When Fe4Co3 [I4/mmm] is calculated with PBEsol, the density of states within about 0.2 eV of the Fermi level is 0.764 states/eV per atom, the spin polarisation near the Fermi level is -61.40 % and the largest spin moment on one atom is 2.693 μB.

When MgSc2N [P63/mmc] (+1.5% biaxial strain in the (0001) plane) is calculated with vdW-DF, the density of states within about 0.2 eV of the Fermi level is 1.044 states/eV per atom.

We ran r²SCAN+D3(BJ) on AgS2TaO7 [Cmcm] (+1.6% isotropic strain within the (100) plane) and found that its volume is 13.7 Å³/atom.

We ran r²SCAN+rVV10 on Pd9FeMn2 [P-3m1] (fixed Mn2FeNi9 cell) and found that its density of states within about 0.4 eV of the Fermi level is 0.581 states/eV per atom, its spin polarisation near the Fermi level is 4.87 % and its largest spin moment on one atom is 3.730 μB.

We ran PET-OMAD-S (machine-learned potential) on In4AgNi3 [P4/mmm] (P4/mmm-ordered, unlike-pair fraction 33%) and found that its volume is 16.0 Å³/atom.

We ran WC on Sc4Si2N [I4/mmm] (fixed Sc4Ge2N cell) and found that its density of states within about 0.2 eV of the Fermi level is 0.873 states/eV per atom.

We ran BEEF-vdW on GaAlNi2Ca [I-4m2] and found that its formation energy is -0.40 eV/atom.

When FeCo4Pt [F-43m] (on the lattice of NbCo4Pt) is calculated with PBEsol+DMFT, the largest lasting moment of a d shell in the paramagnet is 2.670 μB and the largest instantaneous moment of a d shell is 2.871 μB.

We ran HSE06 on Pd3V [P63/mmc] ((0001) biaxial strain, ε_∥ = +1.5%, ε_⊥ = 0) and found that its computed band gap is 0.00 eV.

When Si4GeSn3 [P3m1] (+0.8% isotropic strain within the (0001) plane) is calculated with PET-MAD-S 1.6 (machine-learned potential), the energy relative to the unstrained cell is 1.375 meV/atom and the mean in-plane stress, positive in tension is 1.044 GPa.

When SmFe2C2 [I4/mmm] (+1.5% biaxial strain in the (100) plane) is calculated with PBEsol, the volume is 11.8 Å³/atom.

We ran PBEsol on Zr3Pt4As4 [I-42m] and found that its mean electron effective mass is 0.13 m_e.

We ran LDA on ZrV3S8 [R-3m] (fixed Hf3ZrS8 cell) and found that its net magnetic moment is 0.26 μB/atom.

When Al2LaSi2 [P-3m1] is calculated with r2SCAN, the lattice constant a is 4.224 Å, the lattice constant c is 7.033 Å, the density is 3.805 g/cm³ and the mean distance to the nearest neighbour is 2.639 Å.

We ran HSE06 on Cd2TeSO8 [P-4m2] (at 1 GPa) (remark: doubtful: the cell may not be fully relaxed) and found that its computed smallest direct gap is 4.055 eV.

When NiTi [P4/nmm] is calculated with r²SCAN+rVV10, the density of states within about 0.2 eV of the Fermi level is 1.195 states/eV per atom and the mean Fermi velocity is 2.216 10⁵ m/s.

When Na5H4F [R-3m] is calculated with PBEsol, the mean electron effective mass is 0.50 m_e.

We ran GAM on BiInHf4 [Cmmm] and found that its formation energy is -0.06 eV/atom.

When HgK2SiTe4 [I-42m] (-0.75% uniaxial strain parallel to [001]) is calculated with MVS (remark: doubtful), the hole mass (harmonic mean over directions) is 0.860 m_e.

When Au4Hf [I4/m] is calculated with PBEsol, the lowest optical phonon at the zone centre (negative if imaginary) is 77.87 cm⁻¹.

When SbAl3N4 [Cm] is calculated with PET-OMat-S (machine-learned potential), the formation energy is -0.67 eV/atom.

We ran PET-OMat-S (machine-learned potential) on YScRh2Te2 [P-4m2] (remark: without LO-TO splitting) and found that its highest zone-center phonon frequency is 227 cm-1.

We ran MS1 on Cu2HgSnS4 [I-42m] (at 8 GPa) and found that its volume is 19.6 Å³/atom.

We ran r2SCAN on CdRbSbCl6 [P312] (remark: doubtful) and found that its mean electron effective mass is 1.27 m_e.